DFT results

substrate-free HfO₂ film 6 cation layers thick, cut parallel to the (001) plane of the antipolar Pbca crystal, indexed on a 10.0 × 5.2 × 5.0 Å cell, bare, doped with 1 La for Hf and 1 interstitial H per 52 Å² cell, dopants in the middle layers
functional: r²SCAN on r²SCAN+rVV10 geometries
remark: not checked against measurements; includes a rearrangement of a face
solution energy (taking up hexagonal La2O3 and H2O and giving off monoclinic HfO2): 0.503 eV per La
magnitude of the change on doping in the vacuum-level step: 0.97 eV

a free-standing (111) film of 6 cation layers cut from polar orthorhombic (Pca21) Hf0.5Zr0.5O2, polar axis c, Hf and Zr in alternate planes, 1×2 cell, with 2 × (OH⁻ added on the positive face and H⁺ added on the negative face), doped with 2 La for Hf and 1 O vacancy per 91 Å² cell, dopants in the outermost cation layer at the polarization's negative face
functional: LDA on r²SCAN+rVV10 geometries
remark: not checked against measurements; includes a lasting rearrangement of the host
solution energy (taking up hexagonal La2O3 and giving off monoclinic HfO2): -1.139 eV per La

freestanding ZrO₂ membrane with (111) faces and 6 cation layers, derived from the monoclinic P21/c polymorph, bare, doped with 1 La for Zr and 1 interstitial H per 49 Å² cell, dopants in the middle layers
functional: one-shot HSE06 on r²SCAN+rVV10 orbitals and geometries
remark: not checked against measurements
solution energy (taking up hexagonal La2O3 and H2O and giving off monoclinic ZrO2): 0.867 eV per La